First-principles data

compound, case, theory, remark, result
Ru(0001) (clean surface), "reaction HfCl4 → HfCl3* + Cl* at a full inhibitor layer of ethanol (bound by EtOH → C2H5O* + ½ H2; 5.7 per nm²), less one molecule per cell,, 1.57 nm² cell", rev-vdW-DF2//r2SCAN+rVV10, "not checked against measurements; the inhibitors move aside, over an unknown barrier", reaction energy (from the separated reactants to the adsorbed products) -2.62 eV
amorphous Si₄₄N₆₂H₂₆ (a model of SiN:H at 20 at.% H concentration), "reaction Si-N + H2 → Si-H + H-N of one molecule with one Si-N bond, at one 1.88 Å bond picked for a low transition state, with the attacked Si bonded to 4 N, and the leaving N to 3 Si at angles of 119° and 129° to the bond", rev-vdW-DF2 on r2SCAN+rVV10 geometries, the same calculation in r2SCAN+rVV10 missed its lab check on reaction energies; the glass is a bond-switching model; counted from a lower form of the glass, "reaction energy (from the free gas and the empty glass, negative if favourable) -0.33 eV"
the reaction CH3CCCCH* → CH2CCCCH* + H* on Mo(110), -, r2SCAN+rVV10//rev-vdW-DF2, not checked against measurements, reaction energy (each species adsorbed separately) 0.02 eV
CHCHCHCHCHCHCHCH* → CHCHCHCHCHCHCCH* + H* on Cu(111), -, rev-vdW-DF2, not checked against measurements, reaction energy (each species adsorbed separately) 0.56 eV